Calculated properties

r2SCAN-D4/SMD//B3LYP-D4 predicts that the aqueous cleavage of the Si-N bond of SiCl(OH)2-NHSiH3 (a cluster model of nitride with leftover Cl) by HF2⁻ with NH4⁺ (3 additional explicit water molecules, 1 M preassociated etchant, associative pathway) (remark: this method missed its lab check; ωB97M-V's Si-N barriers are far below those from measured etch rates) has a Gibbs free energy barrier at 25 °C (largest rise from the reactants or any preceding minimum) of 35.7 kJ/mol and a log10 of the pseudo-first-order Eyring rate constant per bond in s⁻¹ at 25 °C and 1 mol/L preassociated etchant of 6.5.
PBE0-D3(BJ)/SMD//B3LYP-D4 gives the reaction of H₃PO₄ with SiF₃–OSi(OH)₃ (model compound for SiO₂) that cleaves the Si–O linkage in aqueous solution (6 additional explicit waters, etchant concentration 1 mol/L, associative mechanism, alternative to the lowest-energy path located) (remark: this method missed its lab check) a Gibbs free energy barrier at 25 °C (largest rise from the reactants or any preceding minimum) of 52.1 kJ/mol.
DLPNO-CCSD(T)/CBS//B3LYP-D4 plus ωB97M-V/SMD solvation predicts that B–O scission by aqueous F⁻ in borosilicate glass modeled as the B(OH)₂–OSi(OH)₃ cluster (explicit solvation by 2 further H2O, 1 mol dm⁻³ etchant, by an associative mechanism) (remark: this method missed its lab check) has a Gibbs free energy barrier at 25 °C (largest rise from the reactants or any preceding minimum) of 73.8 kJ/mol and a log10 of the per-bond transition state theory rate in s⁻¹ at 25 °C in 1 M etchant of -0.1.
r2SCAN-D4/SMD//B3LYP-D4 predicts that NH₂O⁻ attack on the germanium model cluster Ge(GeH₃)₃-H in water with cleavage of the Ge–H bond (3 additional explicit waters, etchant concentration 1 mol/L, associative mechanism, alternative to the lowest-energy path located) (remark: this method missed its lab check; the vibrations don't confirm a saddle; ωB97M-V's barriers for Ge and SiGe are far above those from measured etch rates) has a Gibbs free energy barrier at 25 °C (largest rise from the reactants or any preceding minimum) of 112.3 kJ/mol.
PBE0-D3(BJ)/SMD//B3LYP-D4 predicts that the aqueous cleavage of the Si-As bond of SiF3-AsH2 (a cluster model of arsenic-doped silicon) by HF2⁻ (3 further explicit waters, etchant at 1 mol/L, an alternative to the lowest path found, associative path) (remark: this method missed its lab check; rough, as a constrained structure stands in for a saddle) has a Gibbs free energy barrier at 25 °C (largest rise from the reactants or any preceding minimum) of 34.4 kJ/mol.
ωB97M-V/C-PCM//B3LYP-D4 gives the aqueous oxidation of the Si-H bond of Si(SiH3)2(OH)-H (a cluster model of silicon) by H2O2 with NH3 (3 further explicit waters, etchant at 1 mol/L, its parts already together, multistep oxidation) (remark: this method missed its lab check) a Gibbs free energy barrier at 25 °C (largest rise from the reactants or any preceding minimum) of 104.1 kJ/mol and a log10 of the pseudo-first-order Eyring rate constant per bond in s⁻¹ at 25 °C and 1 mol/L preassociated etchant of -5.4.
LC-ωPBE-D3(BJ)/SMD//B3LYP-D4 gives the cleavage of the Si-C bond of Si(OH)₃-C₆H₅ by water in aqueous solution, with Si(OH)₃-C₆H₅ as a cluster model of a low-k film as made or after a plasma (alt. to lowest path found, direct mechanism with no adduct intermediate, pure H₂O, 3 additional explicit H₂O) (remark: this method missed its lab check) a Gibbs free energy barrier at 25 °C (largest rise from the reactants or any preceding minimum) of 169.7 kJ/mol.
r2SCAN-D4/SMD//B3LYP-D4 predicts that Si-H bond oxidation by H₂O₂ together with HF in water, with the SiH(SiH₃)₂-H cluster representing silicon (3 extra explicit H2O, preassociated etchant at 1 mol/L, concerted oxidation) (remark: this method missed its lab check; another saddle is lower in this method) has a Gibbs free energy barrier at 25 °C (largest rise from the reactants or any preceding minimum) of 103.6 kJ/mol and a log10 of the pseudo-first-order Eyring rate constant per bond in s⁻¹ at 25 °C and 1 mol/L preassociated etchant of -5.3.
ωB97M-V/SMD//B3LYP-D4 predicts that the scission of the Si-N bond of Si(NH₂)₂(OH)-NH₂ (a Si3N4 model cluster) by H₂PO₄⁻ in aqueous solution (explicit solvation by 3 further H2O, 1 mol dm⁻³ etchant, by an associative mechanism) (remark: this method missed its lab check; ωB97M-V's Si-N barriers are far below those from measured etch rates) has a Gibbs free energy barrier at 25 °C (largest rise from the reactants or any preceding minimum) of 26.0 kJ/mol, a log10 of the per-bond transition state theory rate in s⁻¹ at 25 °C in 1 M etchant of 8.2 and an Eyring log(k_2/M⁻¹ s⁻¹) per bond at 25 °C and infinite dilution of 8.2.
LC-ωPBE-D3(BJ)/SMD//B3LYP-D4 predicts that the reaction of aqueous HF with SiH(GeH₃)(OH)-H (a cluster model of SiGe) that breaks the Si-H bond (explicit solvation by 3 further H2O, 1 mol dm⁻³ etchant, by an associative mechanism) (remark: this method missed its lab check) has a Gibbs free energy barrier at 25 °C (largest rise from the reactants or any preceding minimum) of 70.3 kJ/mol and a log10 of the per-bond transition state theory rate in s⁻¹ at 25 °C in 1 M etchant of 0.5.
PBE0-D3(BJ)/SMD//B3LYP-D4 gives the Si-Si bond oxidation of SiF₃-Si(SiH₃)₂GeH₃ (SiGe cluster model) by peracetic acid in aqueous solution (extra explicit H2O: 3, etchant: 1 mol/L, reaction type: multistep oxidation) (remark: this method missed its lab check) a Gibbs free energy barrier at 25 °C (largest rise from the reactants or any preceding minimum) of 35.2 kJ/mol and a log10 of the per-bond transition state theory rate in s⁻¹ at 25 °C in 1 M etchant of 6.6.
PBE0-D3(BJ)/SMD//B3LYP-D4 predicts that the aqueous oxidation of the Si-H bond of SiH-H on an edge of a ten-atom cage cut from silicon and capped with H, as on a (100) face (a cluster model of silicon) by peracetic acid with HF (3 further explicit waters, etchant at 1 mol/L, its parts already together, one-step oxidation) (remark: this method missed its lab check) has a Gibbs free energy barrier at 25 °C (largest rise from the reactants or any preceding minimum) of 110.2 kJ/mol and a log10 of the pseudo-first-order Eyring rate constant per bond in s⁻¹ at 25 °C and 1 mol/L preassociated etchant of -6.5.
PBE0-D3(BJ)/SMD//B3LYP-D4 gives the wet-etch step in which aqueous F⁻ breaks the Zr-O bond of the ZrO₂ cluster model Zr(OH)F₂-OZr(OH)₃ (3 extra explicit H2O, [etchant] = 1 M, incoming ligand coordinates to the metal first) (remark: this method missed its lab check; the metal has fewer neighbors than in many solids, so may react far more easily than its film; the metal may hold too few waters; ωB97M-V's barriers on metals are below measured ones; forms with a further bridge, which can be much lower, were left out) a Gibbs free energy barrier at 25 °C (largest rise from the reactants or any preceding minimum) of 58.2 kJ/mol and a log10 of the per-bond transition state theory rate in s⁻¹ at 25 °C in 1 M etchant of 2.6.
LC-ωPBE-D3(BJ)/SMD//B3LYP-D4 gives the breaking of the Si-O bond by H2O attack on Si(CH₃)(OH)₂-OSiH₃ (a molecular model of low-k organosilicate) in aqueous media (alt. to lowest path found, direct mechanism with no adduct intermediate, pure H₂O, 6 additional explicit H₂O) (remark: this method missed its lab check) a Gibbs free energy barrier at 25 °C (largest rise from the reactants or any preceding minimum) of 108.5 kJ/mol.
LC-ωPBE-D3(BJ)/SMD//B3LYP-D4 gives the aqueous cleavage of the Zn-O bond of Zn(OH)(H2O)2-OGa(OH)2(H2O) (a cluster model of an oxide of In, Ga, Zn or Sn, such as IGZO or ITO) by HF with H3O⁺ (+3 explicit H2O, 1 M etchant in already associated form, alternative to the lowest route found, entering ligand binds the metal first) (remark: this method missed its lab check; the metal has fewer neighbors than in many solids, so may react far more easily than its film; the metal may hold too few waters; ωB97M-V's barriers on metals are below measured ones; forms with a further bridge, which can be much lower, were left out) a Gibbs free energy barrier at 25 °C (largest rise from the reactants or any preceding minimum) of 32.4 kJ/mol.
ωB97M-V/SMD//B3LYP-D4 gives the aqueous oxidation of the Si-Si bond of SiH(OSiH3)2-SiH3 (a cluster model of silicon's native oxide) by peracetic acid with HF (3 extra explicit H2O, preassociated etchant at 1 mol/L, multistep oxidation) (remark: this method missed its lab check) a Gibbs free energy barrier at 25 °C (largest rise from the reactants or any preceding minimum) of 94.6 kJ/mol and a log10 of the pseudo-first-order Eyring rate constant per bond in s⁻¹ at 25 °C and 1 mol/L preassociated etchant of -3.8.
LC-ωPBE-D3(BJ)/SMD//B3LYP-D4 gives the aqueous cleavage of the Si-C bond of Si(OSiH3)2(OH)-CH3 (a cluster model of a low-k organosilicate) by two HF (3 further explicit waters, etchant at 1 mol/L, its parts already together, an alternative to the lowest path found, associative path) (remark: this method missed its lab check) a Gibbs free energy barrier at 25 °C (largest rise from the reactants or any preceding minimum) of 182.9 kJ/mol.
PBE0-D3(BJ)/SMD//B3LYP-D4 gives the aqueous cleavage of the Si-H bond of SiH-H on an edge of a ten-atom cage cut from silicon and capped with H, as on a (100) face (a cluster model of silicon) by OH⁻ with N(CH3)4⁺ (3 additional explicit water molecules, 1 M preassociated etchant, associative pathway) (remark: this method missed its lab check; B3LYP-D4 and ωB97M-V disagree, so the saddle may be misplaced) a Gibbs free energy barrier at 25 °C (largest rise from the reactants or any preceding minimum) of 53.7 kJ/mol and a log10 of the pseudo-first-order Eyring rate constant per bond in s⁻¹ at 25 °C and 1 mol/L preassociated etchant of 3.4.
ωB97M-V/SMD//B3LYP-D4 gives water attack facilitated by HF(aq) on the SiN_x model cluster Si(NHSiH₃)₃-NH₂ with rupture of the Si–N bond (explicit solvation by 3 further H2O, 1 mol dm⁻³ etchant, by an associative mechanism) (remark: this method missed its lab check; another of the molecules may react from a side branch more easily; ωB97M-V's Si-N barriers are far below those from measured etch rates) a Gibbs free energy barrier at 25 °C (largest rise from the reactants or any preceding minimum) of 41.5 kJ/mol and a log10 of the per-bond transition state theory rate in s⁻¹ at 25 °C in 1 M etchant of 5.5.
r2SCAN-D4/SMD//B3LYP-D4 predicts that the aqueous oxidation of the Si-H bond of SiH(SiH3)2-H (a cluster model of silicon) by H2O2 (1 further explicit water, etchant at 1 mol/L, an alternative to the lowest path found, one-step oxidation) (remark: this method missed its lab check) has a Gibbs free energy barrier at 25 °C (largest rise from the reactants or any preceding minimum) of 126.4 kJ/mol.
ωB97M-V/SMD//B3LYP-D4 gives the Si–C cleavage reaction Si(OH)F₂–CH₃ + F⁻ + NH₄⁺ in water (cluster model of low-k OSG) (3 additional explicit water molecules, 1 M preassociated etchant, associative pathway) (remark: this method missed its lab check) a Gibbs free energy barrier at 25 °C (largest rise from the reactants or any preceding minimum) of 149.9 kJ/mol and a log10 of the pseudo-first-order Eyring rate constant per bond in s⁻¹ at 25 °C and 1 mol/L preassociated etchant of -13.5.
ωB97M-V/SMD//B3LYP-D4 gives the aqueous oxidation of the Ge-Ge bond of Ge(OH)2-Ge on an edge of a ten-atom cage cut from germanium and capped with H, as on a (100) face (a cluster model of germanium) by H2O2 (microsolvated by 3 additional H2O, etchant at 1 M, multistep oxidative route, not the lowest identified) (remark: this method missed its lab check; ωB97M-V's barriers for Ge and SiGe are far above those from measured etch rates) a Gibbs free energy barrier at 25 °C (largest rise from the reactants or any preceding minimum) of 145.9 kJ/mol.
ωB97M-V/SMD//B3LYP-D4 predicts that the scission of the Si-N bond of Si(NH₂)₃-NH₂ (a Si3N4 model cluster) by HF₂⁻ in aqueous solution (explicit solvation by 2 further H2O, 1 mol dm⁻³ etchant, by an associative mechanism) (remark: this method missed its lab check; ωB97M-V's Si-N barriers are far below those from measured etch rates) has a Gibbs free energy barrier at 25 °C (largest rise from the reactants or any preceding minimum) of 42.4 kJ/mol, a log10 of the per-bond transition state theory rate in s⁻¹ at 25 °C in 1 M etchant of 5.4 and an Eyring log(k_2/M⁻¹ s⁻¹) per bond at 25 °C and infinite dilution of 5.4.
PBE0-D3(BJ)/SMD//B3LYP-D4 predicts that NH₂O⁻-induced Si–H bond rupture in Si(SiH₃)₂F-H (a molecular model of silicon) in aqueous media (3 additional explicit waters, etchant concentration 1 mol/L, associative mechanism, alternative to the lowest-energy path located) (remark: this method missed its lab check; rough, as a constrained structure stands in for a saddle) has a Gibbs free energy barrier at 25 °C (largest rise from the reactants or any preceding minimum) of 73.8 kJ/mol.